Simulation summary

Sc2Ge2Se2S3 [P3m1] | PET-OMat-S (machine-learned potential) (remark: doubtful: it includes the strain energy of another functional's geometry) | heat of formation -1.04 eV atom⁻¹
TiWN [P3m1] | SevenNet-0 (machine-learned potential) | heat of formation -0.92 eV atom⁻¹
Pd$_5$PtGe$_3$ [Amm2] | vdW-DF-cx (remark: doubtful: it includes the strain energy of another functional's geometry) | heat of formation -0.49 eV atom⁻¹
Hg3ZnSe2TeS [Pm] | DFT-r2SCAN (remark: doubtful: it includes the strain energy of another functional's geometry) | heat of formation -0.31 eV atom⁻¹
SnSe2O6 [P21/c] | r2SCAN+rVV10 (remark: doubtful: it includes the strain energy of another functional's geometry) | heat of formation -1.21 eV atom⁻¹
HfTaC2 [P4/mmm] | BLYP | heat of formation -0.88 eV atom⁻¹
Ta2O5 [Cm] | DFT-r2SCAN | heat of formation -3.03 eV atom⁻¹ [experiment: Ta2O5 (orthorhombic): formation enthalpy -2048 kJ/mol]
PdNiGeSi [P2$_1$/m] | DFT-PBE (remark: doubtful: it includes the strain energy of another functional's geometry) | heat of formation -0.38 eV atom⁻¹